Computed values

With RPBE, we obtain for H at the asymmetric 52.2° grain boundary (3 -4 0)/(2 -11 10) (Σ75) in bcc W (lowest arrangement found, 2.66 solute atoms per nm²) (remark: not checked against measurements) a segregation energy from its most stable site in bulk W (negative if bound) (mean per solute atom) of -1.08 eV.